{"compound": "ZnHgCd2Se4", "space_group": "P-4m2", "method": "PBEsol", "arithmetic mean of the Voigt and Reuss shear moduli [GPa]": 17.33, "E_VRH [GPa]": 47.04, "elastic modulus C11 [GPa]": 82.53, "elastic modulus C12 [GPa]": 33.13, "elastic modulus C13 [GPa]": 48.53, "elastic modulus C33 [GPa]": 69.72}
{"compound": "Hg2CdS3", "space_group": "Cmc21", "method": "Stillinger-Weber (force field)", "arithmetic mean of the Voigt and Reuss shear moduli [GPa]": 29.35, "E_VRH [GPa]": 76.66, "Hill-averaged Poisson ratio": 0.306, "longitudinal wave velocity of the polycrystalline aggregate [km/s]": 3.947, "polycrystalline transverse sound velocity [km/s]": 2.086, "elastic Debye temperature θD [K]": 237.4}
{"compound": "HgSrAsH", "space_group": "P3m1", "method": "MACE-MPA-0+D3(BJ) (machine-learned potential)", "arithmetic mean of the Voigt and Reuss shear moduli [GPa]": 27.47, "E_VRH [GPa]": 69.73, "elastic modulus C11 [GPa]": 103.2, "elastic modulus C12 [GPa]": 42.33, "elastic modulus C13 [GPa]": 30.16, "elastic modulus C33 [GPa]": 61.41}
{"compound": "ZrCrN", "space_group": "P4/nmm", "method": "MACE-MPA-0 (machine-learned potential)", "arithmetic mean of the Voigt and Reuss shear moduli [GPa]": 113.5, "E_VRH [GPa]": 292.9, "elastic modulus C11 [GPa]": 427.1, "elastic modulus C12 [GPa]": 193.2, "elastic modulus C13 [GPa]": 120.5, "elastic modulus C33 [GPa]": 384.4}
{"compound": "potassium metagallate (KGaO2)", "space_group": "P-3m1", "method": "PET-MAD-S 1.6 (machine-learned potential)", "arithmetic mean of the Voigt and Reuss shear moduli [GPa]": 59.55, "E_VRH [GPa]": 153.2, "elastic modulus C11 [GPa]": 238.2, "elastic modulus C12 [GPa]": 89.71, "elastic modulus C13 [GPa]": 32.22, "elastic modulus C33 [GPa]": 291.7}
{"compound": "InBa2Si3", "space_group": "Cm", "method": "PET-OMat-S (machine-learned potential)", "arithmetic mean of the Voigt and Reuss shear moduli [GPa]": 18.50, "E_VRH [GPa]": 46.49, "Hill-averaged Poisson ratio": 0.256, "longitudinal wave velocity of the polycrystalline aggregate [km/s]": 3.530, "polycrystalline transverse sound velocity [km/s]": 2.021, "elastic Debye temperature θD [K]": 217.7}
{"compound": "Zn4CsP2As", "space_group": "P4/mmm", "method": "PET-MAD-S 1.6 (machine-learned potential)", "arithmetic mean of the Voigt and Reuss shear moduli [GPa]": 26.78, "E_VRH [GPa]": 65.83, "elastic modulus C11 [GPa]": 102.6, "elastic modulus C12 [GPa]": 10.00, "elastic modulus C13 [GPa]": 21.35, "elastic modulus C33 [GPa]": 60.42}
{"compound": "Cd4Zn2MgO7", "space_group": "Imm2", "method": "MACE-MPA-0 (machine-learned potential)", "arithmetic mean of the Voigt and Reuss shear moduli [GPa]": 26.21, "E_VRH [GPa]": 72.48, "highest Gamma-point phonon wavenumber of the calculated cell [1/cm]": 504.3, "mixing energy relative to MgZn6O7 and MgCd6O7 in the Imm2 structure [meV per atom]": 7.005, "Hill-averaged Poisson ratio": 0.383, "longitudinal wave velocity of the polycrystalline aggregate [km/s]": 4.904}